Computed values

formula  space group  case  functional  remark  Ga 2p BE shift vs. pristine crystal [eV]
InGaZnO₄ (indium gallium zinc oxide)  P2/m  Ga antisite on the Zn site adjacent to a Zn monovacancy (Ga(Zn)–V(Zn)), Ga and Zn ordered in rows, charge -1, atom: Ga with 5 O at 1.88 to 2.03 Å, part of the defect  HSE06 ΔSCF on r2SCAN geometries  such values missed their lab check, which had only other elements  -0.24